| crystal | case | theory | remark | average ECN of Si | average Si bond length [Å] | average net Bader charge per Si atom [e] | bond-vector change averaged over bonds far from the dopants [Å] |
|---|---|---|---|---|---|---|---|
| antipolar o-HfO₂ (001) film (Pbca, freestanding, 6 cation layers thick) | bare surfaces, (hkl) referred to 10.0 × 5.2 × 5.0 Å, 1 Si-for-Hf substitution per 52 Å² cell, dopants in the second cation layer | r2SCAN+rVV10 | not checked against measurements; includes a lasting rearrangement of the host | 5.6 | 1.782 | 3.24 | 0.02 |